Calculated properties

* CdZn₄SeTe₄ in Cm: SevenNet-l3i5 (machine-learned potential) V/N 29.6 Å^3/atom
* Sb₄Te₃ in R3̄m: DFT (r2SCAN) V/N 33.3 Å^3/atom